DFT results

Q: What does r2SCAN+rVV10 give for the etch step (*Si)(*SiF)2SiF + F(g) → (*SiF)2SiF2 + *Si• (F• breaking the Si-Si back bond) on Si(110), with one F on each top Si atom (1.25 nm² cell)?
A: The bond length of the newly formed Si–F bond in the product state is 1.59 Å.

Task: estimate the r2SCAN+rVV10 result for the etch step (*N)3Si(NH2) + HF(g) + NH3(g) → (*N)3SiF + NH3(g) + NH3(g) (HF replacing NH2, with NH3 as the proton's relay) on β-Si<sub>3</sub>N<sub>4</sub>(10-10) with surface group densities of 4.5 nm⁻² for NH<sub>2</sub> and 4.5 nm⁻² for NH (cell area 1.32 nm²).
Answer: d(Si–F) of the new bond in the product 1.62 Å

Task: estimate the r2SCAN+rVV10 result for the etch step (*O)3SiF + FNO(g) → (*O)2SiF2 + *ONO (FNO breaking the Si-O back bond) on SiO<sub>2</sub>(101) (α-cristobalite, 4.9 F/nm²) (cell area 1.63 nm²).
Answer: d(Si–F) of the new bond in the product 1.57 Å and d(O–N) of the new bond in the product 1.68 Å

Task: estimate the r2SCAN+rVV10 result for the etch step (*Si)SiF3 → *SiF + SiF2(g) (SiF2 leaving; once the site has reacted with 2 F2) on (100)-oriented Si<sub>0.5</sub>Ge<sub>0.5</sub> with a 2×1 surface whose dimer atoms each carry one F (at the Si that starts bonded to F at 1.56, F at 1.58, F at 1.59 and Si at 2.34 Å, whose 1.59 Å bond breaks, whose 2.34 Å bond breaks, 1.22 nm² cell) (remark: may include the relief of strain in an etched pit; one random arrangement of the alloy).
Answer: d(Si–F) of the new bond in the product 1.60 Å